Within optPBE-vdW, TiTaNi2Al4 [Pmm2, no. 25] (under uniaxial strain of -2% in the [001] direction) is found to have a mean atomic volume of 15 Å^3/atom.

BeHg4S3Te2 [R3m] was studied in r2SCAN (remark: without LO-TO splitting), where its highest Γ-point phonon frequency equals 489 cm⁻¹.

Ga3Al2Bi2Sb3 [C2, no. 5] was studied in PBEsol, where its highest phonon frequency at q = 0 for the cell used in the calculation equals 299.1 cm⁻¹ and its mixing energy relative to Ga3Al2Sb5 and Ga3Al2Bi5 in the C2 structure equals 5.642 meV/atom.

Within r2SCAN, Tl2CuSbS4 [I-42m, no. 121] is found to have a heat of formation of -0.2 eV/atom.

tellurium dioxide [Pmc2_1, no. 26] was studied in SevenNet-0+D3(BJ) (machine-learned potential), where its heat of formation equals -1.1 eV/atom. When TeO2 (P41212) is measured, the formation enthalpy is -77.1 kcal/mol (298 K).

Ge2C [Imm2] was studied in r2SCAN, where its DOS within ~0.2 eV of EF equals 0.033 states/eV per atom.

Ca2Mn2Rh2As3P [C2, no. 5] was studied in r2SCAN+rVV10, where its mean atomic volume equals 17 Å^3/atom.

Within DD-r2SCANH, Ba2CaO3 [Immm, no. 71] is found to have a calculated lowest direct bandgap of 4.351 eV.